According to PBE, La5Fe6Co13 (space group R-3m) has a lattice parameter a of 5.119 Å and a lattice constant c of 48.66 Å.
At the PBE level, rhombohedral Hg₂Zn₅S₆Se (space group R3m, rhombohedral) ((0001)-plane biaxial strain: -1.5%) shows a lattice parameter a of 3.905 Å, a lattice constant c of 69.89 Å, a D_calc of 5.394 g/cc, a mean nearest-neighbour distance of 2.390 Å, a distance from mercury to the closest atom in its first coordination shell of 2.526 Å and a first-shell Hg bond distance (max.) of 2.638 Å.
According to PBEsol, wolframite-type ScTaO4 (space group P2/c) has a lattice parameter a of 4.797 Å, a b-axis lattice constant of 5.671 Å, a lattice constant c of 5.097 Å, a D_calc of 6.946 g/cc, a mean nearest-neighbour distance of 1.954 Å and a β angle of the conventional unit cell of 91.42 deg.
According to rev-vdW-DF2, orthorhombic Ge₂SSe (space group Pmc2₁, orthorhombic) ((001)-plane biaxial strain: -1.5%) has a lattice parameter a of 3.730 Å, a b-axis lattice constant of 4.286 Å, a lattice constant c of 10.83 Å, a D_calc of 4.918 g/cc, a mean nearest-neighbour distance of 2.482 Å and a distance from sulfur to the closest atom in its first coordination shell of 2.441 Å.
According to PBEsol, trigonal Ga₃AlN₃P (space group P3m1, trigonal) has a lattice parameter a of 3.308 Å, a lattice constant c of 21.95 Å, a D_calc of 4.935 g/cc, a mean nearest-neighbour distance of 1.980 Å, a distance from gallium to the closest atom in its first coordination shell of 1.948 Å and a first-shell Ga bond distance (max.) of 2.207 Å.
At the rev-vdW-DF2 level, trigonal GeSiCSn (space group P3m1, trigonal) shows a lattice parameter a of 3.250 Å, a lattice constant c of 23.58 Å, a D_calc of 5.344 g/cc and a mean nearest-neighbour distance of 2.266 Å.
At the PBE level, tetragonal SrCo₄Zn₂ (space group I4/mcm, tetragonal) shows a lattice parameter a of 7.760 Å and a lattice constant c of 7.331 Å.
At the PBEsol level, rhombohedral Li₄CoCuIn₂ (space group R3m, rhombohedral) ((112̄0)-plane biaxial strain: -0.75%) shows a lattice parameter a of 4.326 Å, a lattice constant c of 21.34 Å, a D_calc of 5.439 g/cc, a mean nearest-neighbour distance of 2.616 Å, a distance from indium to the closest atom in its first coordination shell of 2.592 Å and a first-shell In bond distance (max.) of 3.126 Å.